## monoclinic IrSiTe (P2_1/c)
DFT-r2SCAN results
formation energy: -0.5 eV per atom

## orthorhombic Sm6ZnCu2Al3 (Cmmm)
PET-OMat-S (machine-learned potential) results
formation energy: -0.3 eV per atom

## monoclinic Zr2N2O (C2/m)
BEEF-vdW results
formation energy: -2.1 eV per atom

## monoclinic Nb2H (C2/m)
N12 results
formation energy: -0.1 eV per atom

## tetragonal NdTeSe2O (P4/nmm)
SevenNet-l3i5 (machine-learned potential) results
formation energy: -1.5 eV per atom

## Tl3SbSe3 (R3m)
DFT (LDA) results
remark: doubtful: it includes the strain energy of another functional's geometry
formation energy: -0.3 eV per atom

## orthorhombic Cu3VS2Te2 (Cmm2)
DFT (LDA) results
remark: doubtful: it includes the strain energy of another functional's geometry
formation energy: -0.4 eV per atom

## ScPd5S (P4/mmm)
DFT (LDA) results
formation energy: -0.7 eV per atom

## hexagonal SnHgSeTe (P-6m2)
rVV10 results
formation energy: -0.1 eV per atom

## monoclinic Sn4AsBr5 (C2/m)
DFT-r2SCAN results
formation energy: -0.7 eV per atom

## Sr6InGa2Si3 (C2)
DFT-r2SCAN results
formation energy: -0.5 eV per atom

## tetragonal Cs3Ag2Br (P4/mmm)
DFT-r2SCAN results
formation energy: -0.6 eV per atom

## orthorhombic Ti2PtRuSi2 (Pmn2_1)
MACE-MPA-0 (machine-learned potential) results
formation energy: -0.9 eV per atom

## BaSrSn2Te4 (P2/m)
DFT-HSE06 results
remark: doubtful: it includes the strain energy of another functional's geometry
formation energy: -1.1 eV per atom

## Mg3Sc2O6 (R3m)
MACE-MPA-0+D3(BJ) (machine-learned potential) results
formation energy: -3.2 eV per atom

## hexagonal Na2Be2SbAs (P-6m2), 1 + 1 superlattice
DFT-PBEsol results
formation energy: -0.2 eV per atom